When CsLaSTe (#160) (under biaxial strain of -3.6% in the (0001) plane) is calculated with CHGNet 0.3.0 (machine-learned potential), the E_strained − E_unstrained is 9.128 meV per atom and the mean biaxial stress (tension positive) is -1.174 GPa.

When Sc₃AlO₆ (#146) (at p = 9 GPa) is calculated with r2SCAN, the volume per atom is 10.4 Å^3/atom.

We ran SevenNet-0 (machine-learned potential) on Zr₂Ti₂BiSb (#107) and found that its elastic constant C44 is 32.58 GPa, its Hill-averaged Poisson ratio is 0.400, its longitudinal wave speed c_L in a polycrystal is 4.279 km/s, its polycrystalline transverse sound velocity is 1.748 km/s and its Debye temperature (elastic) is 212.4 K.

When Mn₄FeRu₃Ni₄Ga₄ (#215) (+0.75% [111] uniaxial strain) is calculated with r2SCAN, the DOS within ~0.4 eV of E_F is 0.519 states/eV per atom, the spin polarization near the Fermi level is 61.39 %, the largest local magnetic moment (spin contribution) is 3.442 μB, the E_strained − E_unstrained is 0.681 meV per atom and the σ (uniaxial, tension positive) is 2.251 GPa.

When Co₈BC₃ (#12) ((010)-layered antiferromagnetic order) is calculated with PBEsol, the volume per atom is 8.9 Å^3/atom.

We ran rVV10 on TiScBr₆ (#148) and found that its total magnetic moment per atom is 0.12 μB/atom.

We ran MACE-MPA-0 (machine-learned potential) on Ba2AgAu4Sb3 (P-4m2) (remark: without LO-TO splitting) and found that its highest-frequency Γ mode without LO–TO splitting is 147 cm⁻¹.

We ran HSE06+D3 on CdN₃ (#14) (at p = 4 GPa) and found that its longest Cd–neighbour distance in the first coordination sphere is 3.099 angstrom and its volume change is -10.66 %.